{"formula": "SrAgSn₂", "sg": "Cmcm", "xc": "DFT-r2SCAN", "wavelength of the reflectance dip [nm]": 670, "reflectance at the dip minimum [%]": 49}
{"formula": "Ni₂SnGe", "sg": "Pbcm", "xc": "DFT-r2SCAN", "wavelength of the reflectance dip [nm]": 410, "reflectance at the dip minimum [%]": 45}
{"formula": "Ag₂ZnAl", "sg": "Cm", "xc": "DFT-r2SCAN", "wavelength of the reflectance dip [nm]": 710, "reflectance at the dip minimum [%]": 64}
{"formula": "Cu₃Zn₂", "sg": "C2/m", "xc": "DFT-r2SCAN", "wavelength of the reflectance dip [nm]": 490, "reflectance at the dip minimum [%]": 40}
{"formula": "Sc₂NbRu₃", "sg": "Cmmm", "xc": "DFT-r2SCAN", "wavelength of the reflectance dip [nm]": 400, "reflectance at the dip minimum [%]": 52}
{"formula": "Ca₂Ni₄SnAs₃", "sg": "P4̄m2", "xc": "DFT-r2SCAN", "wavelength of the reflectance dip [nm]": 460, "reflectance at the dip minimum [%]": 29}
{"formula": "BaAu₄Al₈Si", "sg": "P4mm", "xc": "DFT-r2SCAN", "wavelength of the reflectance dip [nm]": 570, "reflectance at the dip minimum [%]": 34}
{"formula": "Nb₂AuAl₃", "sg": "P6₃/mmc", "xc": "DFT-r2SCAN", "wavelength of the reflectance dip [nm]": 390, "reflectance at the dip minimum [%]": 45}